Relaxed structures from a DFT study of interstitial O near the interface of amorphous HfO2 on amorphous Al2O3

They can include metastable forms and reference structures, such as a clean host or a free molecule. Learned potentials proposed many of the starting structures, and made any amorphous part.

A periodic cell (Al52Hf40O159, charge -2), relaxed in r2SCAN:
251
Lattice="11 0 0 0 11 0 0 0 23.3476" pbc="T T T"
Al 7.78 5.747 0.029
Al 3.316 7.192 0.025
O 0.76 4.545 0.141
Hf 0.046 6.583 0.253
Hf 1.188 9.537 0.334
Hf 4.707 2.321 0.433
O 2.407 0.2 0.498
O 9.673 3.097 0.5
O 3.768 5.484 0.521
O 7.105 7.27 0.655
Hf 8.168 1.851 0.798
Hf 4.508 10.03 0.972
O 10.024 8.24 1.137
Hf 8.049 8.977 1.091
O 1.734 7.639 1.169
O 4.423 7.852 1.339
O 8.599 10.992 1.447
O 7.478 4.981 1.621
O 0.998 1.977 1.66
O 6.3 9.862 1.809
O 5.057 3.781 1.947
Hf 5.36 5.856 1.883
O 4.38 1.15 1.972
O 10.191 5.659 2.017
Hf 0.059 3.795 2.163
O 0.822 9.913 2.319
O 7.002 1.753 2.529
O 3.379 9.949 2.619
Hf 2.34 0.758 2.745
O 1.631 4.445 3.052
Hf 2.889 8.008 3.093
Hf 10.632 8.382 3.141
O 8.422 9.045 3.175
O 3.883 6.281 3.316
Hf 8.421 5.254 3.387
Hf 7.354 10.923 3.411
O 9.533 3.458 3.52
O 6.595 6.463 3.527
Hf 5.309 2.646 3.649
O 1.155 7.241 3.722
O 3.507 1.834 4.118
O 9.41 6.966 4.182
O 9.002 0.585 4.407
O 1.268 0.89 4.421
O 7.092 3.937 4.359
O 4.524 4.237 4.619
Hf 2.615 5.131 4.634
O 6.36 9.723 4.744
Hf 7.483 7.942 4.798
O 3.26 8.556 4.949
O 6.472 1.492 5.018
O 10.743 9.181 4.957
Hf 8.396 2.482 5.107
Hf 10.768 0.127 5.461
O 1.902 3.481 5.538
Hf 5.712 5.539 5.703
O 7.75 6.012 5.769
O 5.772 7.562 5.904
O 10.022 4.974 6.028
O 1.306 6.004 6.048
Hf 10.542 7.13 6.048
O 4.229 0.241 6.054
Hf 2.676 1.619 6.1
Hf 4.664 9.254 6.091
O 10.258 2.059 6.227
O 8.607 8.545 6.306
O 3.794 5.877 6.466
O 1.471 0.007 6.769
O 8.033 3.157 6.943
O 4.392 2.8 7.001
Hf 0.598 4.054 6.999
O 7.741 0.787 7.21
Hf 5.68 1.186 7.191
O 0.933 8.201 7.268
O 9.969 10.568 7.328
Hf 8.442 5.059 7.492
O 6.259 5.012 7.585
Hf 2.511 6.915 7.7
Hf 8.019 9.802 7.738
O 5.92 10.103 7.745
O 1.683 2.426 7.784
O 9.781 6.722 7.842
O 3.694 8.659 7.88
Hf 9.325 1.688 8.133
Hf 0.688 9.943 8.3
O 10.061 3.731 8.401
O 1.51 5.237 8.386
O 3.866 0.726 8.628
Hf 4.875 3.996 8.686
O 6.007 2.295 8.936
O 7.985 8.418 9.132
O 0.074 0.905 9.232
O 4.073 5.912 9.329
Hf 4.292 9.884 9.478
Hf 2.24 1.649 9.582
O 8.406 5.399 9.559
O 8.683 10.731 9.567
O 3.147 3.532 9.717
Hf 9.458 7.239 9.813
O 2.117 10.3 9.755
O 1.996 7.264 9.874
O 10.883 8.782 9.874
O 8.737 2.261 9.997
O 5.741 8.453 10.114
Hf 2.055 5.227 10.327
Hf 9.581 3.992 10.532
O 5.867 10.892 10.479
O 0.707 3.693 10.576
O 5.668 3.969 10.782
Hf 5.713 1.832 10.906
Hf 4.612 7.052 10.911
Hf 7.418 9.596 10.9
Hf 10.048 0.648 11.046
O 10.613 5.974 10.993
O 3.802 1.49 11.2
O 3.547 8.816 11.208
Hf 1.458 8.854 11.298
O 1.342 1.371 11.489
O 8.563 7.913 11.542
O 8.254 0.263 11.984
O 3.179 5.933 11.996
O 6.248 6.433 12.014
O 8.321 4.366 12.108
Al 6.581 4.673 12.088
O 10.905 10.159 12.149
O 10.135 2.356 12.183
Al 0.805 2.994 12.213
Al 2.766 1.174 12.641
O 6.49 2.138 12.75
Al 10.735 6.215 12.753
O 1.095 7.407 12.808
Al 7.55 7.365 12.937
O 6.859 9.088 12.915
O 0.559 4.657 13.075
O 2.128 10.434 13.174
O 2.233 2.86 13.31
Al 8.169 1.268 13.462
O 4.248 0.633 13.604
O 9.089 6.303 13.579
Al 2.718 6.623 13.596
O 6.616 4.563 13.891
Al 0.33 10.637 13.873
Al 8.409 4.518 14.02
O 3.537 8.184 13.976
Al 5.6 1.555 14.18
Al 3.575 10.011 14.221
O 9.594 0.424 14.309
O 8.689 2.773 14.368
O 4.388 5.852 14.458
O 6.933 0.474 14.578
Al 1.504 4.067 14.616
Al 6.845 9.694 14.588
O 6.767 7.319 14.717
O 0.858 1.208 14.803
O 1.94 5.821 15.027
Al 4.905 7.528 14.981
Al 10.239 2.109 15.057
Al 5.39 4.599 15.132
O 0.018 9.512 15.167
O 5.178 9.481 15.259
O 5.215 2.782 15.427
O 10.851 3.823 15.379
O 8.273 9.191 15.545
O 3.096 10.84 15.743
O 8.441 5.17 15.814
O 2.398 3.194 15.941
Al 8.215 7.359 15.87
Al 2.183 1.354 15.985
Al 9.42 10.544 16.099
O 9.965 7.069 16.244
Al 10.254 5.193 16.448
Al 0.051 8.443 16.521
O 9.916 1.347 16.6
O 4.282 7.323 16.643
Al 2.298 6.263 16.769
O 5.857 4.9 16.876
Al 4.341 10.307 16.971
Al 5.543 2.374 17.187
O 1.629 7.907 17.158
Al 7.634 4.682 17.338
O 0.752 5.509 17.343
O 5.332 0.696 17.435
O 7.276 2.865 17.4
O 8.012 0.053 17.482
O 7.343 7.186 17.454
O 10.328 9.76 17.531
Al 8.582 1.692 17.618
O 2.494 1.558 17.703
Al 2.533 3.393 17.739
Al 5.593 7.618 17.771
O 3.201 5.16 17.856
O 9.616 4.419 17.978
O 5.507 9.327 17.975
O 2.952 10.083 18.171
O 4.423 3.165 18.412
Al 4.902 4.984 18.44
Al 6.827 10.358 18.564
Al 2.105 8.677 18.67
O 1.18 3.548 18.937
Al 0.183 5.05 19.016
O 7.618 5.175 19.069
O 5.284 6.599 19.145
Al 10.657 10.412 19.15
Al 2.683 0.525 19.216
O 9.161 2.102 19.199
Al 7.998 7.052 19.229
O 7.626 8.959 19.426
O 0.852 0.645 19.518
O 9.704 6.965 19.506
Al 8.824 3.898 19.612
O 0.647 9.022 19.619
O 1.11 6.288 19.953
O 3.038 7.961 19.951
O 6.701 0.482 20.052
Al 0.991 2.306 20.18
O 2.749 2.008 20.265
O 5.348 4.473 20.267
Al 3.969 3.237 20.377
Al 10.998 7.602 20.444
O 9.448 10.801 20.366
Al 8.255 1.316 20.536
O 3.775 10.676 20.514
O 10.281 4.287 20.559
Al 2.685 6.347 20.779
O 7.835 3.092 20.874
O 7.24 7.072 20.936
Al 5.733 6.141 20.96
O 2.976 4.565 21.11
Al 7.251 8.81 21.138
Al 3.98 8.927 21.136
Al 5.284 0.346 21.229
O 5.068 2.282 21.408
O 5.662 9.428 21.513
Al 6.38 3.542 21.641
O 4.329 7.005 21.704
O 0.485 2.442 21.894
Al 9.538 10.64 22.113
O 0.079 8.126 22.158
O 8.467 1.026 22.296
Al 10.384 3.906 22.356
O 6.426 5.16 22.386
O 1.947 6.387 22.426
O 8.371 9.331 22.418
O 9.436 5.576 22.735
O 3.13 8.998 22.779
Al 2.514 4.603 22.896
O 0.068 10.98 22.869
O 5.174 0.427 23.014
O 2.839 2.839 23.217
Al 1.354 1.594 23.27
O 6.628 2.772 23.284

A periodic cell (Al52Hf40O159, charge -1, net moment 1 μB), relaxed in r2SCAN:
251
Lattice="11 0 0 0 11 0 0 0 23.3476" pbc="T T T"
Al 7.776 5.749 0.011
Al 3.311 7.185 0.014
O 0.754 4.539 0.14
Hf 0.044 6.577 0.239
Hf 1.184 9.527 0.331
Hf 4.698 2.319 0.425
O 2.406 0.193 0.508
O 9.67 3.095 0.501
O 3.759 5.478 0.518
O 7.103 7.268 0.651
Hf 8.166 1.853 0.797
Hf 4.507 10.021 0.961
O 10.029 8.239 1.134
Hf 8.05 8.97 1.079
O 1.73 7.628 1.167
O 4.417 7.848 1.328
O 8.588 10.992 1.461
O 7.478 4.977 1.601
O 0.99 1.967 1.661
O 6.298 9.851 1.803
O 5.056 3.782 1.94
Hf 5.355 5.851 1.861
O 4.387 1.159 1.978
O 10.19 5.661 2.016
Hf 0.062 3.79 2.153
O 0.841 9.885 2.332
O 7.022 1.763 2.559
O 3.399 9.949 2.622
Hf 2.341 0.749 2.735
O 1.636 4.436 3.042
Hf 2.881 8.011 3.073
Hf 10.636 8.349 3.133
O 8.42 9.034 3.166
O 3.885 6.291 3.312
Hf 8.421 5.253 3.354
Hf 7.356 10.913 3.386
O 9.532 3.464 3.52
O 6.593 6.458 3.509
Hf 5.293 2.648 3.64
O 1.16 7.212 3.721
O 3.489 1.838 4.113
O 9.404 6.958 4.183
O 7.086 3.951 4.348
O 8.983 0.57 4.428
O 1.258 0.881 4.416
O 4.511 4.241 4.61
Hf 2.606 5.151 4.613
O 6.361 9.736 4.749
Hf 7.46 7.93 4.758
O 3.232 8.559 4.942
O 6.442 1.522 5.05
O 10.741 9.161 4.959
Hf 8.375 2.487 5.077
Hf 10.764 0.11 5.448
O 1.894 3.499 5.534
Hf 5.705 5.538 5.693
O 7.737 6.028 5.776
O 5.747 7.566 5.874
O 4.199 0.252 6.06
Hf 2.645 1.623 6.075
O 10.034 5.016 6.063
O 1.314 6.021 6.054
Hf 10.541 7.138 6.053
Hf 4.64 9.262 6.061
O 10.273 2.066 6.2
O 8.575 8.56 6.272
O 3.797 5.863 6.481
O 1.45 0.009 6.771
O 8.062 3.178 6.918
O 4.372 2.817 6.998
Hf 0.614 4.076 6.997
O 7.737 0.826 7.227
Hf 5.654 1.218 7.176
O 0.925 8.201 7.287
O 9.944 10.583 7.346
Hf 8.434 5.081 7.487
O 6.261 5.018 7.583
Hf 7.962 9.842 7.614
Hf 2.519 6.917 7.699
O 5.902 10.118 7.725
O 1.671 2.428 7.784
O 9.723 6.787 7.85
O 3.696 8.664 7.868
Hf 9.371 1.722 8.078
Hf 0.693 9.94 8.308
O 10.06 3.74 8.406
O 1.502 5.252 8.396
O 3.878 0.739 8.645
Hf 4.861 4.014 8.667
O 6 2.318 8.931
O 0.08 0.892 9.243
O 8.137 8.666 9.183
O 4.065 5.929 9.322
Hf 4.305 9.885 9.457
Hf 2.239 1.654 9.579
O 8.414 5.42 9.564
O 8.627 10.777 9.599
O 3.144 3.538 9.716
O 2.131 10.299 9.749
Hf 9.494 7.246 9.841
O 1.982 7.274 9.886
O 10.888 8.81 9.907
O 8.781 2.191 9.98
O 5.79 8.442 10.083
Hf 2.06 5.238 10.335
Hf 9.578 3.984 10.529
O 5.864 10.903 10.496
O 0.708 3.697 10.575
O 5.652 3.984 10.784
Hf 5.66 1.857 10.898
Hf 4.635 7.052 10.905
O 10.614 5.969 10.997
Hf 7.386 9.617 10.979
Hf 10.147 0.684 11.099
O 3.762 1.494 11.207
O 3.586 8.818 11.187
Hf 1.489 8.856 11.314
O 1.316 1.365 11.5
O 8.522 7.883 11.525
O 8.305 0.259 11.988
O 3.198 5.942 11.987
O 6.248 6.429 12.024
O 8.316 4.349 12.094
Al 6.577 4.668 12.091
O 10.149 2.392 12.192
Al 0.822 3.022 12.221
O 10.921 10.15 12.171
Al 2.753 1.164 12.66
O 6.483 2.119 12.727
Al 10.75 6.215 12.765
O 1.108 7.406 12.803
O 6.868 9.082 12.94
Al 7.553 7.341 12.955
O 0.593 4.671 13.071
O 2.139 10.417 13.171
O 2.24 2.855 13.313
Al 8.171 1.258 13.47
O 4.25 0.625 13.6
O 9.098 6.286 13.567
Al 2.743 6.61 13.601
O 6.62 4.55 13.889
Al 0.338 10.62 13.898
Al 8.412 4.506 14.024
O 3.554 8.178 13.965
Al 5.599 1.552 14.174
Al 3.588 10.002 14.227
O 9.602 0.418 14.312
O 8.691 2.762 14.363
O 4.397 5.846 14.451
O 6.933 0.47 14.573
Al 1.515 4.067 14.629
Al 6.848 9.693 14.616
O 6.777 7.306 14.722
O 0.868 1.197 14.802
O 1.952 5.819 15.03
Al 4.912 7.52 14.986
Al 10.245 2.101 15.06
Al 5.395 4.591 15.135
O 0.022 9.495 15.177
O 5.182 9.472 15.264
O 5.217 2.775 15.423
O 10.851 3.82 15.363
O 8.275 9.186 15.558
O 3.102 10.834 15.743
O 8.443 5.16 15.811
O 2.4 3.187 15.945
Al 8.215 7.356 15.888
Al 2.188 1.346 15.993
Al 9.419 10.539 16.12
O 9.963 7.06 16.246
Al 10.254 5.186 16.447
Al 0.05 8.43 16.534
O 9.921 1.344 16.604
O 4.282 7.313 16.642
Al 2.304 6.259 16.777
O 5.86 4.893 16.876
Al 4.337 10.306 16.983
Al 5.545 2.368 17.187
O 1.63 7.899 17.165
Al 7.638 4.674 17.339
O 0.754 5.498 17.337
O 5.34 0.689 17.436
O 7.277 2.858 17.395
O 8.015 0.049 17.482
O 7.338 7.181 17.46
O 10.328 9.752 17.539
Al 8.585 1.69 17.622
O 2.5 1.552 17.707
Al 2.538 3.387 17.744
Al 5.588 7.613 17.778
O 3.205 5.154 17.862
O 9.614 4.413 17.975
O 5.503 9.323 17.978
O 2.948 10.081 18.174
O 4.426 3.157 18.412
Al 4.907 4.976 18.443
Al 6.824 10.357 18.565
Al 2.104 8.673 18.674
O 1.181 3.541 18.936
Al 0.186 5.042 19.013
O 7.617 5.168 19.07
O 5.284 6.593 19.15
Al 2.681 0.521 19.222
O 9.156 2.101 19.203
Al 7.994 7.047 19.235
Al 10.659 10.409 19.155
O 7.618 8.954 19.429
O 0.851 0.643 19.52
O 9.7 6.965 19.505
Al 8.824 3.896 19.616
O 0.649 9.02 19.625
O 1.108 6.286 19.946
O 3.041 7.955 19.949
O 6.7 0.479 20.056
Al 0.99 2.303 20.181
O 2.747 2.004 20.27
O 5.35 4.465 20.267
Al 3.969 3.231 20.377
Al 10.996 7.598 20.44
O 9.447 10.8 20.367
Al 8.254 1.314 20.541
O 3.777 10.671 20.515
O 10.285 4.285 20.556
Al 2.682 6.341 20.772
O 7.843 3.093 20.889
O 7.238 7.065 20.946
Al 5.727 6.136 20.961
O 2.976 4.56 21.107
Al 7.246 8.806 21.141
Al 3.979 8.923 21.134
Al 5.284 0.343 21.231
O 5.067 2.279 21.413
O 5.658 9.424 21.526
Al 6.378 3.538 21.642
O 4.324 7.001 21.706
O 0.478 2.435 21.894
Al 9.541 10.638 22.11
O 0.079 8.124 22.157
O 8.467 1.02 22.302
Al 10.378 3.898 22.35
O 6.411 5.155 22.392
O 1.939 6.38 22.42
O 8.374 9.328 22.416
O 9.434 5.572 22.728
O 3.119 8.994 22.775
Al 2.507 4.595 22.89
O 0.067 10.978 22.877
O 5.17 0.426 23.016
O 2.829 2.832 23.216
Al 1.346 1.584 23.268
O 6.624 2.767 23.29

A periodic cell (Al52Hf40O159, charge -2), relaxed in r2SCAN:
251
Lattice="11 0 0 0 11 0 0 0 23.3476" pbc="T T T"
Al 7.805 5.748 0.009
Al 3.329 7.165 0.043
O 0.779 4.518 0.141
Hf 0.073 6.552 0.26
Hf 1.202 9.499 0.325
Hf 4.724 2.291 0.437
O 2.429 0.164 0.497
O 9.686 3.097 0.504
O 3.779 5.456 0.536
O 7.127 7.27 0.624
Hf 8.186 1.845 0.812
Hf 4.524 10.002 0.991
O 10.051 8.207 1.148
Hf 8.085 8.959 1.118
O 1.746 7.61 1.198
O 4.444 7.817 1.348
O 8.615 10.971 1.401
O 0.99 1.942 1.632
O 7.509 4.987 1.607
Hf 5.407 5.806 1.842
O 6.314 9.826 1.821
O 5.084 3.738 1.927
O 4.398 1.107 1.974
O 10.235 5.644 2.022
Hf 0.088 3.76 2.149
O 0.849 9.892 2.307
O 7.013 1.734 2.524
Hf 2.295 0.686 2.716
O 3.408 9.903 2.652
O 1.677 4.401 3.017
Hf 2.968 7.954 3.124
Hf 10.721 8.299 3.132
O 8.457 9.045 3.179
Hf 8.469 5.26 3.383
O 3.989 6.245 3.359
Hf 7.322 10.895 3.414
O 9.539 3.446 3.493
O 6.636 6.478 3.486
Hf 5.271 2.567 3.635
O 1.238 7.146 3.738
O 3.441 1.762 4.069
O 9.482 6.961 4.158
O 7.068 3.93 4.298
O 8.981 0.55 4.359
O 1.175 0.855 4.359
O 4.499 4.173 4.537
Hf 2.6 5.094 4.626
Hf 7.569 7.962 4.797
O 6.387 9.701 4.766
O 10.8 9.117 4.937
O 6.47 1.441 4.983
Hf 8.396 2.455 5.018
O 3.293 8.412 5.004
Hf 10.702 0.069 5.448
Hf 5.782 5.558 5.416
O 1.828 3.474 5.536
O 7.849 5.953 5.601
O 5.84 7.526 5.871
Hf 2.575 1.54 5.996
O 10.136 4.984 6.034
O 4.12 0.128 6.075
O 1.401 6.021 6.119
Hf 10.62 7.115 6.075
Hf 4.681 9.195 6.141
O 10.217 1.996 6.164
O 8.677 8.504 6.322
O 3.907 5.658 6.468
O 4.255 2.64 6.653
O 1.374 10.966 6.706
O 8.106 3.157 6.845
Hf 0.699 4.079 7.119
Hf 5.605 1.112 7.215
O 7.665 0.708 7.342
O 6.314 5.034 7.342
O 0.972 8.2 7.299
Hf 8.462 5.064 7.377
O 9.873 10.566 7.354
Hf 2.568 6.941 7.745
O 5.909 10.02 7.733
O 1.681 2.349 7.794
Hf 7.934 9.655 7.827
O 9.894 6.623 7.88
O 3.735 8.636 7.926
Hf 4.601 4.136 7.973
Hf 9.282 1.702 8.063
O 2.046 5.012 8.303
Hf 0.622 9.965 8.287
O 5.943 2.604 8.541
O 10.066 3.773 8.453
O 4.058 0.822 8.773
O 7.625 7.791 8.754
O 4.386 6 9.16
O 10.903 0.902 9.304
O 8.067 5.443 9.474
O 3.668 3.353 9.601
Hf 4.247 9.887 9.628
O 2.058 10.467 9.567
Hf 2.152 1.702 9.686
O 8.591 10.196 9.679
O 8.452 2.224 9.807
O 2.036 7.112 9.826
Hf 9.412 7.294 9.776
O 10.896 8.68 9.794
Hf 6.23 6.545 9.957
Hf 2.727 5.206 10.348
O 5.726 8.519 10.285
Hf 5.279 2.202 10.449
O 5.778 0.119 10.531
Hf 9.204 3.944 10.485
O 1.406 3.639 10.551
O 5.822 4.285 10.58
O 10.278 5.854 10.941
Hf 7.202 9.825 11.115
Hf 10.129 0.633 11.188
O 3.546 1.502 11.237
Hf 1.453 8.719 11.26
O 3.331 9.217 11.277
O 8.303 7.928 11.357
O 1.153 1.289 11.615
O 10.164 2.651 11.729
O 8.172 0.499 11.924
O 6.369 6.317 11.986
Al 0.848 3.121 12.126
O 10.929 9.999 12.124
O 8.168 4.283 12.154
Al 6.39 4.445 12.235
O 3.111 5.647 12.178
O 5.914 2.594 12.506
Al 2.658 1.132 12.718
Al 10.703 6.142 12.653
O 1.069 7.328 12.733
Al 7.517 7.347 12.92
O 6.963 9.147 13.046
O 0.453 4.618 13.115
Al 8.286 1.391 13.423
O 2.108 2.792 13.397
O 2.049 10.508 13.398
O 9.063 6.337 13.509
O 4.224 0.616 13.591
Al 2.791 6.591 13.614
O 9.949 0.817 13.681
Al 0.331 10.661 13.903
Al 5.498 1.719 13.985
O 6.609 4.599 14.03
Al 8.381 4.602 14.005
O 3.511 8.212 14.047
O 8.744 2.87 14.295
Al 3.561 10.039 14.273
O 6.933 0.669 14.381
O 4.38 5.89 14.533
Al 1.494 4.066 14.636
Al 6.819 9.87 14.633
O 6.764 7.297 14.727
Al 10.306 2.142 15.009
O 1.923 5.829 15.039
Al 4.921 7.565 15.004
O 0.838 1.164 15.102
Al 5.349 4.622 15.201
O 10.754 9.64 15.233
O 5.207 9.536 15.3
O 5.168 2.793 15.419
O 10.879 3.808 15.47
O 8.159 9.277 15.637
O 8.469 5.212 15.827
O 3.163 10.877 15.814
Al 8.177 7.375 15.877
O 2.442 3.234 15.983
Al 2.252 1.38 16.064
O 9.949 7.124 16.224
O 9.558 1.218 16.309
Al 9.32 10.422 16.392
Al 10.262 5.222 16.458
Al 0.054 8.469 16.511
O 4.301 7.376 16.679
Al 2.3 6.283 16.766
O 5.857 4.928 16.917
Al 4.379 10.321 17.018
O 1.637 7.955 17.135
Al 5.511 2.377 17.166
Al 7.636 4.695 17.331
O 7.245 2.877 17.372
O 0.743 5.573 17.371
O 5.38 0.704 17.481
O 7.357 7.204 17.484
Al 8.492 1.668 17.59
O 10.358 9.706 17.66
O 8.03 10.988 17.667
O 2.558 1.592 17.771
Al 2.566 3.429 17.767
Al 5.608 7.624 17.809
O 3.211 5.205 17.887
O 9.633 4.422 17.981
O 5.507 9.328 18.055
O 2.969 10.094 18.21
O 4.433 3.19 18.43
Al 4.915 4.997 18.474
Al 2.134 8.674 18.679
Al 6.818 10.308 18.698
O 1.202 3.569 18.946
Al 0.187 5.063 19.028
O 9.156 2.083 19.139
O 7.636 5.165 19.069
O 5.326 6.601 19.188
Al 2.711 0.53 19.256
Al 8.012 7.027 19.265
Al 10.709 10.394 19.253
O 0.872 0.662 19.532
O 9.727 6.954 19.529
O 7.634 8.909 19.506
Al 8.842 3.881 19.591
O 0.711 9.014 19.692
O 3.074 7.934 19.946
O 1.124 6.275 19.985
O 6.719 0.461 20.121
Al 1.017 2.328 20.19
O 2.764 2.005 20.314
O 5.373 4.46 20.29
Al 3.994 3.225 20.394
O 9.472 10.803 20.41
Al 8.288 1.306 20.534
Al 0.021 7.588 20.472
O 10.293 4.255 20.555
O 3.795 10.662 20.55
Al 2.705 6.33 20.791
O 7.853 3.077 20.852
Al 5.747 6.117 20.996
O 7.28 7.012 20.998
O 2.998 4.551 21.12
Al 3.997 8.901 21.149
Al 7.266 8.75 21.216
Al 5.301 0.327 21.268
O 5.086 2.261 21.424
O 5.675 9.389 21.544
Al 6.405 3.515 21.651
O 4.341 6.981 21.725
O 0.495 2.429 21.897
O 0.107 8.11 22.183
Al 9.54 10.653 22.165
O 8.494 1.05 22.3
Al 10.396 3.886 22.356
O 6.421 5.126 22.425
O 1.966 6.365 22.442
O 8.403 9.32 22.443
O 9.464 5.561 22.727
O 3.139 8.965 22.791
Al 2.533 4.573 22.905
O 0.101 10.968 22.868
O 5.206 0.396 23.039
O 2.855 2.808 23.22
Al 1.368 1.557 23.253
O 6.649 2.743 23.283
